r2SCAN with HSE06 band edges run on Ba2ScO3F (No. 107), Cr substituting for Sc (Cr_Sc) finished: zero phonon line (electron capture at charge +1) = 2.94 eV, relaxation energy (electron capture at charge +1) = 1.31 eV, mean phonon energy (electron capture at charge +1) = 69 meV, lower bound on the Huang Rhys factor (electron capture at charge +1) = 18.9, classical barrier to nonradiative capture (electron capture at charge +1) = 0.51 eV, emission peak if radiative (electron capture at charge +1) = 1.63 eV
RPA+ on HSE06's orbitals run on zinc-blende BN, migration of the Ga interstitial, q = +1 (remark: this method missed its lab check) finished: migration barrier (in all three dimensions) = 5.54 eV
HSE06 run on Ca2AlMoO6 (001) (No. 14), terminated by Ca2O2 over 2 O, from the bulk band edges finished: electron affinity = 1.61 eV
r²SCAN run on Yb2MgSi2 (100) (No. 127), terminated by a half-occupied layer of Mg over Si finished: moment within spheres of topmost atoms (Yb) = 0.23 μB
r²SCAN run on YV0.5P0.5O4 (No. 141), random solid solution finished: formation energy = -3.29 eV/atom
r2SCAN with HSE06 band edges run on CaGe(BO3)2 (No. 148), Er substituting for Ca (Er_Ca) (remark: 4f levels left out) finished: transition level above valence band (+1/-1) = 5.17 eV, transition level below conduction band (+1/-1) = 1.53 eV
r²SCAN run on anti-Ruddlesden–Popper Ca4As2O (I4/mmm), (103) surface, ending in half a plane of Ca over As, from the bulk band edges finished: ionization energy = 2.15 eV
r2SCAN with HSE06 band edges run on Sc2Se3 (No. 70), Se vacancy (V_Se), Wyckoff 16e, fractional coordinates (0.37, 0.12, 0.12), defect formation energy minimized over allowed chemical potentials (remark: further charges may be stable) finished: formation energy with Fermi level in mid gap = 0.90 eV
r²SCAN run on Ca4Bi2O9 (No. 165) finished: nearest neighbours (Bi–O) = 2.07 Å, nearest neighbours (Ca–O) = 2.30 Å
r²SCAN run on Ti2CS (P63/mmc) finished: nearest neighbours (Ti–C) = 2.16 Å, nearest neighbours (Ti–S) = 2.51 Å
HSE06 run on BaZrN2 (No. 129), Zr self-interstitial (Zr_i) (remark: further charges may be stable) finished: transition level above valence band (+4/+3) = 1.98 eV, transition level below conduction band (+4/+3) = 0.08 eV, transition level above valence band (+3/+2) = 2.02 eV, transition level below conduction band (+3/+2) = 0.05 eV, transition level above valence band (+2/+1) = 2.05 eV, transition level below conduction band (+2/+1) = 0.02 eV
HSE06 run on Bi3In4S10 (No. 2), F substituting for S (F_S), crystallographic site 2i, (x, y, z) = (0.38, 0.46, 0.67) (remark: further charges may be stable) finished: transition level above valence band (+1/-1) = 1.51 eV, transition level below conduction band (+1/-1) = 0.07 eV
r2SCAN+rVV10 with HSE06 band edges run on Ba2In5P5 (No. 62), O substituting for P (O_P), Wyckoff 4c, x = 0.38, y = 0.25, z = 0.51 finished: emission width at 300 K (hole capture at charge 0) = 0.22 eV
r2SCAN+rVV10 with HSE06 band edges run on BaTe2 (No. 140), Sb substituting for Te (Sb_Te), at the chemical potential limit most favorable to the defect finished: formation energy with Fermi level in mid gap = 1.29 eV
r²SCAN run on ordered Mg0.5Hg0.5SiAs2 (101) (No. 82), terminated by a half-occupied layer of Hg over As, from the bulk band edges finished: electron affinity = 4.02 eV
r2SCAN+rVV10 run on K2MoOCl5 (No. 62) finished: formation energy = -1.88 eV/atom
r²SCAN run on TiNbO4 (001) (No. 8), terminated by a half-occupied layer of Nb over TiO and, on the other side, terminated by a half-occupied layer of Nb over O finished: mean surface energy = 1.35 J/m², mean tensile surface stress averaged over directions = 0.5 N/m
r2SCAN+U run on perovskite NaNiF3 (010), terminated by NaF over F and, on the other side, terminated by F over Ni finished: mean surface energy = 0.67 J/m², empty surface states below conduction bottom = 0.75 eV, mean tensile surface stress averaged over directions = 0.3 N/m
r²SCAN run on Nd2Mn3Sb4S12 (01-1) (No. 2), terminated by S over Sb, from the bulk band edges (remark: 4f levels left out) finished: ionization energy = 5.16 eV
r²SCAN run on LiGaSiO4 (Pna21), (010) surface, ending in Li (out of LiGa) over O, SiO2, O, Ga (out of LiGa) and LiGa finished: surface energy = 1.13 J/m2
HSE06 run on CuInSiS4 (110) (No. 82), terminated by S over Si, from the bulk band edges finished: ionization energy = 6.72 eV
r²SCAN run on monoclinic Bi2Te2O5(TeO3)2 (011), terminated by O over BiTeO, O and TeO, from the bulk band edges finished: electron affinity = 2.49 eV
HSE06 run on HfO2 (No. 29), Al–Si complex (Al_Hf–Si_Hf) finished: net spin moment (charge 0) = 1 μB, net spin moment (charge -1) = 0 μB, net spin moment (charge -3) = 0 μB
r2SCAN with HSE06 band edges run on CuAu-ordered Ga0.5Al0.5N (No. 115), Mg substituting for Al (Mg_Al), at the chemical potential limit most favorable to the defect (remark: further charges may be stable) finished: formation energy with Fermi level at valence band top (charge 0) = 2.21 eV, formation energy with Fermi level at valence band top (charge -1) = 3.01 eV